Calculated properties

r²SCAN-D4/SMD//B3LYP-D4 gives the aqueous reaction with reactants H2O2 and SiBr(SiH3)3 and products HBr and Si(OOH)(SiH3)3 (undissociated molecules at 1 mol/L in pure water, no explicit solvent) (remark: checked against only a few measurements) a Δ_rG(25 °C) of 36.3 kJ/mol. ωB97M-V/C-PCM//B3LYP-D4 gives the aqueous reaction with reactants SiH2F(SiH3) and H2O and products SiH2F(OH) and SiH4 (undissociated molecules at 1 mol/L in pure water, no explicit solvent) (remark: checked against only a few measurements) a Δ_rG(25 °C) of -125.6 kJ/mol. DLPNO-CCSD(T)/CBS//B3LYP-D4 plus ωB97M-V/SMD solvation gives the solution-phase reaction H2O2 + Ga(OH)2(NHGa(OH)2(H2O))(H2O) → Ga(OH)2(OOH)(H2O) + Ga(OH)2(NH2)(H2O) (H2O solvent) (undissociated molecules at 1 mol/L in pure water, no explicit solvent) (remark: checked against only a few measurements) a Δ_rG(25 °C) of -5.9 kJ/mol. DLPNO-CCSD(T)/CBS//B3LYP-D4 plus ωB97M-V/SMD solvation predicts that the aqueous reaction with reactants H2O and GaCl2(NH2)(H2O) and products NH3 and GaCl2(OH)(H2O) (undissociated molecules at 1 mol/L in pure water, no explicit solvent) (remark: checked against only a few measurements) has a Δ_rG(25 °C) of 50.4 kJ/mol. DLPNO-CCSD(T)/CBS//B3LYP-D4 plus ωB97M-V/SMD solvation gives the aqueous reaction Si(CH3)3(OSi(OH)3) + H2O → Si(OH)(CH3)3 + Si(OH)4 (undissociated molecules at 1 mol/L in pure water, no explicit solvent) (remark: checked against only a few measurements) a Δ_rG(25 °C) of 6.8 kJ/mol. ωB97M-V/SMD//B3LYP-D4 gives the aqueous reaction with reactants HF and Si(OH)(NH2)2(NHSiH3) and products SiH3(NH2) and SiF(OH)(NH2)2 (undissociated molecules at 1 mol/L in pure water, no explicit solvent) (remark: checked against only a few measurements; the continuum hydrates HF too weakly) a Δ_rG(25 °C) of -82.7 kJ/mol and an electronic energy change of the reaction of -74.8 kJ/mol. LC-ωPBE-D3(BJ)/SMD//B3LYP-D4 gives the solution-phase reaction HCl + Ga(OH)2(NHGa(OH)2(H2O))(H2O) → Ga(OH)2(NH2)(H2O) + GaCl(OH)2(H2O) (H2O solvent) (undissociated molecules at 1 mol/L in pure water, no explicit solvent) (remark: checked against only a few measurements) a Δ_rG(25 °C) of -73.8 kJ/mol. PBE0-D3(BJ)/SMD//B3LYP-D4 gives the aqueous reaction with reactants CH3C(O)OOH and SiH(SiH3)3 and products CH3COOH and SiH(SiH3)2(OSiH3) (undissociated molecules at 1 mol/L in pure water, no explicit solvent) (remark: checked against only a few measurements) a Δ_rG(25 °C) of -452.6 kJ/mol. DLPNO-CCSD(T)/CBS//B3LYP-D4 plus ωB97M-V/SMD solvation gives the aqueous reaction with reactants Si(OH)2(OSiH3)(CH2CH2CH3) and HF and products SiF(OH)2(CH2CH2CH3) and SiH3(OH) (undissociated molecules at 1 mol/L in pure water, no explicit solvent) (remark: checked against only a few measurements; the continuum hydrates HF too weakly) a Δ_rG(25 °C) of -30.7 kJ/mol. LC-ωPBE-D3(BJ)/SMD//B3LYP-D4 gives the aqueous reaction with reactants HCl and Si(OH)(NHSiH3)3 and products SiH3(NH2) and SiCl(OH)(NHSiH3)2 (undissociated molecules at 1 mol/L in pure water, no explicit solvent) (remark: checked against only a few measurements) a Δ_rG(25 °C) of -25.9 kJ/mol. LC-ωPBE-D3(BJ)/SMD//B3LYP-D4 predicts that the aqueous reaction with reactants Si(NH2)(OSiH3)3 and H2O and products Si(OH)(NH2)(OSiH3)2 and SiH3(OH) (undissociated molecules at 1 mol/L in pure water, no explicit solvent) (remark: checked against only a few measurements) has a Δ_rG(25 °C) of 9.1 kJ/mol. r²SCAN-D4/SMD//B3LYP-D4 gives the aqueous reaction with reactants H3PO4 and Si(OH)3(OHfF3) and products P(O)(OH)2(OHfF3) and Si(OH)4 (undissociated molecules at 1 mol/L in pure water, no explicit solvent) (remark: checked against only a few measurements) a Δ_rG(25 °C) of -3.0 kJ/mol. ωB97M-V/SMD//B3LYP-D4 predicts that the aqueous reaction H13FSi9 (SMILES F[Si]12[SiH2][SiH]3[SiH2][SiH]([SiH2][SiH]1[SiH2]3)[SiH2]2) + H2O → H15FOSi9 (SMILES O[Si]1(F)[SiH2][SiH]2[SiH2][SiH]([SiH3])[SiH2][SiH]1[SiH2]2) (undissociated molecules at 1 mol/L in pure water, no explicit solvent) (remark: checked against only a few measurements) has a Δ_rG(25 °C) of -74.4 kJ/mol and an electronic energy change of the reaction of -98.8 kJ/mol. DLPNO-CCSD(T)/CBS//B3LYP-D4 plus ωB97M-V/SMD solvation gives the aqueous reaction HF + H10N6Si4 (SMILES N1[SiH]2N[SiH]3N[SiH]1N[SiH](N2)N3) → H11FN6Si4 (SMILES N[SiH]1N[SiH]2N[SiH](F)N[SiH](N1)N2) (undissociated molecules at 1 mol/L in pure water, no explicit solvent) (remark: checked against only a few measurements; the continuum hydrates HF too weakly) a Δ_rG(25 °C) of -138.2 kJ/mol. ωB97M-V/C-PCM//B3LYP-D4 gives the reaction HF + Si(OH)3(OAs(OH)2) → As(OH)3 + SiF(OH)3 in aqueous solution (undissociated molecules at 1 mol/L in pure water, no explicit solvent) (remark: checked against only a few measurements) a Δ_rG(25 °C) of -38.4 kJ/mol. PBE0-D3(BJ)/SMD//B3LYP-D4 predicts that the aqueous reaction with reactants Br2 and Ge(OH)2(SiH3)2 and products GeBr(OH)2(SiH3) and SiH3Br (undissociated molecules at 1 mol/L in pure water, no explicit solvent) (remark: checked against only a few measurements) has a Δ_rG(25 °C) of -265.5 kJ/mol. r²SCAN-D4/SMD//B3LYP-D4 predicts that Si(OH)3(OSi(OH)3) + H2O → 2 Si(OH)4 in water (undissociated molecules at 1 mol/L in pure water, no explicit solvent) (remark: checked against only a few measurements) has a Δ_rG(25 °C) of -0.7 kJ/mol. PBE0-D3(BJ)/SMD//B3LYP-D4 predicts that the aqueous reaction H2O + Si(OH)2(OSiH3)2 → SiH3(OH) + Si(OH)3(OSiH3) (undissociated molecules at 1 mol/L in pure water, no explicit solvent) (remark: checked against only a few measurements) has a Δ_rG(25 °C) of 7.0 kJ/mol. PBE0-D3(BJ)/SMD//B3LYP-D4 predicts that the aqueous reaction HOOCCOOH + Sn(OH)2(CH3)(OSn(OH)2(CH3)) → Sn(OH)3(CH3) + Sn(OH)2(CH3)(OC(O)(C(O)(OH))) (undissociated molecules at 1 mol/L in pure water, no explicit solvent) (remark: checked against only a few measurements) has a Δ_rG(25 °C) of -25.6 kJ/mol. PBE0-D3(BJ)/SMD//B3LYP-D4 predicts that the aqueous reaction H11N7Si4 (SMILES N[Si]12N[SiH]3N[SiH](N[SiH](N3)N1)N2) + H2O → H13N7OSi4 (SMILES N[SiH]1N[SiH]2N[SiH](N1)N[Si](N)(O)N2) (undissociated molecules at 1 mol/L in pure water, no explicit solvent) (remark: checked against only a few measurements) has a Δ_rG(25 °C) of -84.1 kJ/mol. ωB97M-V/SMD//B3LYP-D4 predicts that the aqueous reaction with reactants HF and Si(SiH3)3(OSiH3) and products SiF(SiH3)2(OSiH3) and SiH4 (undissociated molecules at 1 mol/L in pure water, no explicit solvent) (remark: checked against only a few measurements; the continuum hydrates HF too weakly) has a Δ_rG(25 °C) of -131.6 kJ/mol and an electronic energy change of the reaction of -123.9 kJ/mol. DLPNO-CCSD(T)/CBS//B3LYP-D4 plus ωB97M-V/SMD solvation predicts that the aqueous reaction with reactants HF and SiH(SiH3)(OSiH3)2 and products SiF(SiH3)(OSiH3)2 and H2 (undissociated molecules at 1 mol/L in pure water, no explicit solvent) (remark: checked against only a few measurements; the continuum hydrates HF too weakly) has a Δ_rG(25 °C) of -125.7 kJ/mol. DLPNO-CCSD(T)/CBS//B3LYP-D4 plus ωB97M-V/SMD solvation predicts that the aqueous reaction Si(OH)2(OSiH3)(CH=CH2) + H2O → Si(OH)3(CH=CH2) + SiH3(OH) (undissociated molecules at 1 mol/L in pure water, no explicit solvent) (remark: checked against only a few measurements) has a Δ_rG(25 °C) of 7.3 kJ/mol. r²SCAN-D4/SMD//B3LYP-D4 gives the aqueous reaction CH3C(O)OOH + Ge(OH)(GeH3)2(SiH3) → CH3COOH + Ge(OH)(GeH3)2(OSiH3) (undissociated molecules at 1 mol/L in pure water, no explicit solvent) (remark: checked against only a few measurements) a Δ_rG(25 °C) of -428.3 kJ/mol. ωB97M-V/SMD//B3LYP-D4 predicts that the aqueous reaction H2O + H14OSi9 (SMILES O[Si]12[SiH2][SiH]3[SiH2][SiH]([SiH2][SiH]1[SiH2]3)[SiH2]2) → H16O2Si9 (SMILES O[Si]1(O)[SiH2][SiH]2[SiH2][SiH2][SiH2][SiH]([SiH2]2)[SiH2]1) (undissociated molecules at 1 mol/L in pure water, no explicit solvent) (remark: checked against only a few measurements) has a Δ_rG(25 °C) of -75.3 kJ/mol and an electronic energy change of the reaction of -95.9 kJ/mol. DLPNO-CCSD(T)/CBS//B3LYP-D4 plus ωB97M-V/SMD solvation predicts that the aqueous reaction HBr + GaCl2(NH2)(H2O) → NH3 + GaBrCl2(H2O) (undissociated molecules at 1 mol/L in pure water, no explicit solvent) (remark: checked against only a few measurements) has a Δ_rG(25 °C) of -11.9 kJ/mol. PBE0-D3(BJ)/SMD//B3LYP-D4 predicts that the aqueous reaction B(NH2)2(NHB(OH)(NH2)) + H2O → B(NH2)3 + B(OH)2(NH2) (undissociated molecules at 1 mol/L in pure water, no explicit solvent) (remark: checked against only a few measurements) has a Δ_rG(25 °C) of -38.8 kJ/mol. ωB97M-V/C-PCM//B3LYP-D4 predicts that the aqueous reaction with reactants SiF2(GeH3)2 and H2O and products SiF2(OH)(GeH3) and GeH4 (undissociated molecules at 1 mol/L in pure water, no explicit solvent) (remark: checked against only a few measurements) has a Δ_rG(25 °C) of -119.4 kJ/mol. ωB97M-V/C-PCM//B3LYP-D4 predicts that the aqueous reaction with reactants Si(OH)3(NHBH2) and H2O and products BH2(NH2) and Si(OH)4 (undissociated molecules at 1 mol/L in pure water, no explicit solvent) (remark: checked against only a few measurements) has a Δ_rG(25 °C) of -61.4 kJ/mol. ωB97M-V/C-PCM//B3LYP-D4 gives the aqueous reaction with reactants HF and Ge(GeH3)4 and products GeF(GeH3)3 and GeH4 (undissociated molecules at 1 mol/L in pure water, no explicit solvent) (remark: checked against only a few measurements) a Δ_rG(25 °C) of -5.8 kJ/mol. ωB97M-V/SMD//B3LYP-D4 predicts that the reaction of SiF(NH2)3 with H3PO4 in aqueous solution to form NH3 and SiF(NH2)2(OP(O)(OH)2) (undissociated molecules at 1 mol/L in pure water, no explicit solvent) (remark: checked against only a few measurements) has a Δ_rG(25 °C) of -47.9 kJ/mol and an electronic energy change of the reaction of -68.3 kJ/mol. ωB97M-V/SMD//B3LYP-D4 gives Ta(O)(OH)2(OTa(O)(OH)2) + H2O → 2 Ta(O)(OH)3 in water (undissociated molecules at 1 mol/L in pure water, no explicit solvent) (remark: checked against only a few measurements) a Δ_rG(25 °C) of 5.1 kJ/mol and an electronic energy change of the reaction of 28.0 kJ/mol.